Calculated properties

- missing O atom near the interface of amorphous HfO<sub>2</sub> with amorphous InGaZn<sub>4</sub>O<sub>7</sub>, distance from interface 1 into the amorphous InGaZn<sub>4</sub>O<sub>7</sub>: 2.7 Å: DFT (r2SCAN) (remark: one site in one model; one charge is only metastable; includes a wider rearrangement of the stack; an unsure charge correction; a lower structure may be missing; the same calculation in HSE06 missed its lab check) +2/+1 CTL referenced to the VBM of amorphous InGaZn<sub>4</sub>O<sub>7</sub> 3.49 eV, +2/0 CTL referenced to the VBM of amorphous InGaZn<sub>4</sub>O<sub>7</sub> 2.38 eV
- amorphous Al2SiO5, reaction Si-O + HCl → Si-Cl + H-O of one molecule with one Si-O bond, mean over 2 typical bonds: r2SCAN on r2SCAN+rVV10 geometries (remark: barely checked against measurements; a learned potential made the glass; probably about 0.2 eV too low, to judge by coupled cluster on molecules; the search is unsure in glasses with a metal; many such bonds gave no path; the molecule may have easier ways to react; at some sites it includes a lasting rearrangement of the glass) E<sub>TS</sub> (vs. free gas + empty glass) 2.42 eV
- HfSiO<sub>4</sub> [I4<sub>1</sub>/amd], H-Y pair (H<sub>i</sub>–Y<sub>Hf</sub>), charge -1, spin 1/2, about C1 symmetry, nucleus: O with 1 Si at 1.62 Å, 1 Hf at 2.14 Å and 1 Y at 2.25 Å, 1.99 Å from the atom with the most spin: r2SCAN on HSE06 geometries (remark: this charge is never the stable one; in a test radical the isotropic part was over 25% off the all-electron value) ¹⁷O hyperfine coupling (A<sub>xx</sub> + A<sub>yy</sub> + A<sub>zz</sub>)/3 -59.8 MHz, electron–nuclear dipolar coupling constant T for ¹⁷O (A∥ = A<sub>iso</sub> + 2T) -12.6 MHz
- amorphous MgSiO3, one Ne atom, at one cell's lowest site, centred 2.62 Å from the nearest atom of the undisturbed glass, closest contact Ne to O 2.71 Å: r2SCAN on r2SCAN+rVV10 geometries (remark: not checked against measurements; a learned potential made the glass) solution energy (relative to the free gas, negative if bound) 0.08 eV
- BN [F-43m], N vacancy, net magnetization 1 μB (q = +2), 0 μB (q = +1): DD-r2SCAN (remark: such values missed their lab check) luminescence band width at 0 K for capture of an electron by the defect with charge +2 0.72 eV
- reaction Ni(tmeda)(C2H5)Cl* → Ni(tmeda)Cl* + C2H5* on Al-terminated Ni2Al3(10-11), tmeda: tetramethylethylenediamine: harmonic transition-state theory on r2SCAN+rVV10//rev-vdW-DF2 (remark: the same calculation in rev-vdW-DF2 missed its lab check on barriers) log10(k<sub>rev</sub>/s⁻¹) at 300 °C, per site at unit coverages -4.9
- wurtzite GaN [P6<sub>3</sub>mc], Mg-Ca pair (Mg<sub>Ga</sub>–Ca<sub>Ga</sub>), ground-state configuration in each charge state: DFT (r2SCAN) (remark: not checked against measurements) acceptor ionization energy (0/−1) 0.20 eV, rate of change with pressure of E<sub>T</sub> − E<sub>V</sub> for the (0/-1) level 1 meV/GPa, pressure derivative of the (0/-1) level depth below the conduction-band minimum 35 meV/GPa
- monoclinic ZrO<sub>2</sub> [P2<sub>1</sub>/c], Ga-Ga pair (Ga<sub>Zr</sub>–Ga<sub>Zr</sub>), charge -1, spin 1/2, about C1 symmetry, nucleus: O with 4 Zr at 2.15 to 2.29 Å, 2.85 Å from the atom with the most spin: r2SCAN on HSE06 geometries (remark: this charge is never the stable one; in a test radical the isotropic part was over 25% off the all-electron value) ¹⁷O hyperfine coupling (A<sub>xx</sub> + A<sub>yy</sub> + A<sub>zz</sub>)/3 -3.77 MHz, electron–nuclear dipolar coupling constant T for ¹⁷O (A∥ = A<sub>iso</sub> + 2T) -3.19 MHz
- gaseous SiBr3I, name: tribromoiodosilane: binary-encounter-Bethe (BEB) theory on G0W0 levels//ωB97X-D3(BJ) (remark: not checked against measurements) Maxwellian EII rate coefficient at kT_e = 2 eV 6.8e-16 m³/s, Maxwellian EII rate coefficient at kT_e = 3 eV 5.7e-15 m³/s, Maxwellian EII rate coefficient at kT_e = 5 eV 3.6e-14 m³/s, Maxwellian EII rate coefficient at kT_e = 10 eV 1.7e-13 m³/s
- α-Al<sub>2</sub>O<sub>3</sub>, Mg-C pair (Mg<sub>Al</sub>–C<sub>Al</sub>), charge +3, spin 3/2, about C1 symmetry, nucleus: O with 3 Al at 1.87 to 2.01 Å, 2.75 Å from the atom with the most spin: hybrid DFT (HSE06) (remark: the ground state is unsure) ¹⁷O hyperfine coupling (A<sub>xx</sub> + A<sub>yy</sub> + A<sub>zz</sub>)/3 -18.3 MHz, electron–nuclear dipolar coupling constant T for ¹⁷O (A∥ = A<sub>iso</sub> + 2T) -37.0 MHz, eQV_zz/h at the ¹⁷O nucleus -11.0 MHz, asymmetry parameter of the electric-field-gradient (EFG) tensor 0.19, Voronoi spin population of the atom 0.719 electrons, site-projected net spin of s character (PAW sphere) 0.012 electrons
- amorphous In-Ga-Zn oxide (In:Ga:Zn = 2:1:2), In atom (neighbours O at 1.99, 2.02, 2.15 and 2.18 Å; nearest metal Zn at 3.09 Å; 1.69 Å from the defect) at an O vacancy (charge +2; the missing O was bonded to 2 In and 1 Zn; nearest metals In at 1.7 Å, In at 2.4 Å, Zn at 2.8 Å, Ga at 3.1 Å and Zn at 3.5 Å): LAK on r2SCAN geometries (remark: such values missed their lab check, which had only other elements; a learned potential made the glass) nuclear quadrupole interaction constant C_Q(¹¹⁵In) -441 MHz, EFG tensor asymmetry 0.49
- interstitial H near the interface of amorphous HfO2 on monolayer WS2, 5.6 Å into the amorphous HfO2 from interface 2, bonded to 1 O at charge +1, bonded to 3 Hf at charge -1, Fermi level at the VBM of monolayer WS2, against H2 molecules: HSE06+D3(BJ) (remark: one site in one model; the H stays a proton, with its electrons on the stack's own atoms; not checked against measurements) formation energy (q = 0) 2.32 eV
- conversion of adsorbed CHCHCHCHCHCH and adsorbed oxygen into adsorbed CHCHCHCCHCH and adsorbed OH on Rh(100): harmonic transition-state theory on rev-vdW-DF2 (remark: this method missed its lab check on barriers) log10(k<sub>f</sub>/s⁻¹) at 200 °C, per site at unit coverages -2.7, log10(k<sub>f</sub>/s⁻¹) at 300 °C, per site at unit coverages -0.1, log10(k<sub>f</sub>/s⁻¹) at 400 °C, per site at unit coverages 1.8, log10(k<sub>rev</sub>/s⁻¹) at 300 °C, per site at unit coverages -0.6
- V_Si on Si-terminated C11b MoSi<sub>2</sub>(001), ideal bulk truncation, energetically most favorable termination: RPBE (remark: the same calculation in r2SCAN missed its lab check on pure metals' adatoms; this ideal face wouldn't be stable in equilibrium) migration energy 1.07 eV
- Si–Sn oxidation reaction between HO<sub>2</sub>⁻ and the SiH<sub>2</sub>(OH)–SnH<sub>3</sub> molecular cluster model of SiGeSn in aqueous solution, multistep oxidation in 1 M etchant with 3 extra explicit solvent waters: DLPNO-CCSD(T)/CBS//B3LYP-D4 plus ωB97M-V/SMD solvation (remark: this method missed its lab check) Gibbs energy of the addition intermediate at 25 °C measured from the isolated reactants -13.9 kJ/mol, TS2 free energy at 25 °C referenced to infinitely separated reactants (Sn-O bond making, Si-Sn and O-O bond breaking, H transfer) -1.7 kJ/mol
- a-InGaZnO (In:Ga:Zn = 1:3:2), O atom (bonded to 3 Ga and 1 Zn; to 2 Ga and 1 Zn without the defect; 3.77 Å from the defect) at interstitial H (charge +1; as a hydroxyl; nearest metals Ga at 2.4 Å, Zn at 2.6 Å, In at 3.0 Å, Ga at 3.1 Å and Zn at 3.3 Å): HSE06 on r2SCAN geometries (remark: such values missed their lab check; a learned potential made the glass) nuclear quadrupole coupling constant C_Q of ¹⁷O 3.04 MHz
- a free-standing (210) film of 8 cation layers cut from antipolar orthorhombic (Pbca) HfO2, indexed on a 10.0 × 5.2 × 5.0 Å cell, with 3 H2O taken up on each face per 73 Å² cell: r2SCAN on r2SCAN+rVV10 geometries (remark: the same calculation in r2SCAN+rVV10 missed its lab check) specific surface energy (mean of both faces, relative to the crystal and free H2O at 0 K) 0.5 J m⁻², reaction energy per H<sub>2</sub>O taken up by the bare film (negative if exothermic) -1.955 eV
- bare Au(111) surface, reaction H2 → H* + H* (dissociative adsorption), in-plane supercell area 1.16 nm²: r2SCAN+rVV10 ΔZPE‡ (transition state minus adsorbed state) -0.05 eV, ZPE contribution to the saddle-point energy relative to the separated reactants -0.02 eV, ZPE shift of the initial-state adsorption energy (before reaction) 0.03 eV, ΔZPE of reaction (separated reactants → product) -0.01 eV
- the reaction Ir(C2H4)2(acac)* → Ir(C2H4)(acac)* + C2H4* on Ir(111) precovered with 5.6 CO per nm², 1.61 nm² cell, acac: acetylacetonate: r2SCAN+rVV10//rev-vdW-DF2 (remark: the same calculation in rev-vdW-DF2 missed its lab check on clean surfaces' barriers) activation barrier relative to the adsorbed reactant 0.66 eV, apparent activation energy relative to the gas-phase reactant -1.59 eV
- tetragonal Hf<sub>0.5</sub>Zr<sub>0.5</sub>O<sub>2</sub> in P42/nmc with Sr at 3.12% of the cation sites, compensating O vacancies at 1.56% and non-compensating O vacancies at 1.56% of the O sites, stress-free, Zr<sub>16</sub>Hf<sub>15</sub>SrO<sub>62</sub> SQS supercell, one configuration: r2SCAN+rVV10 (remark: not checked against measurements; the tetragonal cell is distorted, and is tetragonal only on average) ε<sub>∞</sub> (mean) 5.09
- Si<sub>0.5</sub>Ge<sub>0.5</sub>(100)(2×1) surface with one hydrogen atom bonded to each end of every dimer, Sn atom (in C6H18N3Sn; bonded to 3 N, and to Si of the surface) of the adsorbed product of the step Si-H* + Sn(NMe2)4 → Si-Sn(NMe2)3* + HNMe2, 0.82 nm⁻² coverage: PBEsol ΔSCF on r2SCAN+rVV10 geometries (remark: not checked against measurements; one random arrangement of the alloy; the product may have lower forms) Sn 3d5/2 binding energy shift with respect to the Sn atom bonded to 4 N in Sn(NMe2)4 vapour -1.32 eV
- H-terminated 4H-SiC(0001) (one H per surface Si atom), etch step (*C)3Si• + SF4(g) → (*C)3SiF + SF3(g) (the dangling bond taking F from SF4), A<sub>cell</sub> = 0.98 nm²: HSE06-D3(BJ)//r2SCAN+rVV10 (remark: a structure isn't fully relaxed; on the hexagonally stacked one of this polytype's two terraces) calculated electronic band gap of the thin slab model at the end of the step, including surface states, with any evolved gas removed 3.42 eV, highest occupied energy level of the slab relative to vacuum after the reaction step and removal of any gaseous product -6.71 eV, vacuum-referenced energy of the slab's lowest unoccupied state after reaction and desorption of any volatile product -3.29 eV
- amorphous InZnO_x (In/Zn = 1/2), metal atom (of those within 4 Å) whose 1s level changes most at an O vacancy (charge +2): r2SCAN ΔSCF (remark: not checked against measurements; a learned potential made the glass; some sites include a lasting rearrangement of the glass) 1σ spread of the Zn 2p core-level binding-energy shift over 22 sites where that atom is Zn 0.35 eV
- the reaction H2O* → OH* + H* on Ru(0001) precovered with 9.8 CO per nm², 1.02 nm² cell: optB88-vdW//rev-vdW-DF2 (remark: not checked against measurements) ΔE of reaction with adsorbates at infinite separation 0.02 eV